r2SCAN+rVV10 predicts that an unsupported (101) thin film of I41/amd anatase TiO2 with a thickness of 6 metal-atom layers ((2×1) surface supercell, unpassivated, 2 Sm_Ti + 1 V_O per 39 Å², dopants in the top cation layer) (remark: this method missed its lab check) has a segregation energy relative to the film midplane, with E_seg < 0 meaning segregation is favourable of -0.372 eV per Sm.

LDA on r2SCAN+rVV10 geometries gives a free-standing (100) slab of polar orthorhombic (Pca21) ZrO2 with 6 cation layers (polar axis: c, supercell: 1×2 (51 Å²), surfaces: bare, defects per supercell: 2 Sm_Zr + 1 V_O, dopant position: second cation layer) (remark: the same calculation in r2SCAN+rVV10 missed its lab check; the doped film is only metastable with the dopants in the middle; includes a rearrangement of a face with the dopants in the middle) a segregation energy relative to the film midplane, with E_seg < 0 meaning segregation is favourable of -0.205 eV per Sm.